Calculated properties

Formula & Space group & Method & Result \\
\hline
Hf$_3$PdS$_6$ & R-3 & r2SCAN meta-GGA & ρ × λ (worst axis) 252 ×10⁻¹⁶ Ω m² \\
PtNi$_5$Sc$_6$ & Cmmm & r2SCAN meta-GGA & ρ × λ (worst axis) 8.62 ×10⁻¹⁶ Ω m² \\
MnTi$_6$Se$_2$ & P-62m & r2SCAN meta-GGA & ρ × λ (worst axis) 37.5 ×10⁻¹⁶ Ω m²; transport spin polarization P$_t$ 32 % \\
Au$_3$PdMg$_6$ & P2$_1$/m & r2SCAN meta-GGA & ρ × λ (worst axis) 14.6 ×10⁻¹⁶ Ω m² \\
CaGe & Cmcm & r2SCAN meta-GGA & ρ × λ (worst axis) 62.7 ×10⁻¹⁶ Ω m² \\
Zn$_2$Au$_3$Mg$_3$ & Immm & r2SCAN meta-GGA & ρ × λ (worst axis) 10.5 ×10⁻¹⁶ Ω m² \\
Ti$_2$CBi & P6$_3$/mmc & r2SCAN meta-GGA & ρ × λ (worst axis) 37.0 ×10⁻¹⁶ Ω m² \\
Nb3InBi5 & P6/mmm & r2SCAN+rVV10 & ρ × λ (worst axis) 39.0 ×10⁻¹⁶ Ω m² \\
ScY$_2$Ge$_2$ & Immm & r2SCAN meta-GGA & ρ × λ (worst axis) 86.5 ×10⁻¹⁶ Ω m² \\
InSb$_2$Se & R3m & r2SCAN+rVV10 & ρ × λ (worst axis) 24.0 ×10⁻¹⁶ Ω m² \\
Mn$_{17}$Sc$_2$C$_2$ & C2/m & r2SCAN meta-GGA & ρ × λ (worst axis) 45.7 ×10⁻¹⁶ Ω m²; transport spin polarization P$_t$ -6 % \\
Au$_3$Pd$_3$Zr$_2$ & R32 & r2SCAN meta-GGA & ρ × λ (worst axis) 18.2 ×10⁻¹⁶ Ω m² \\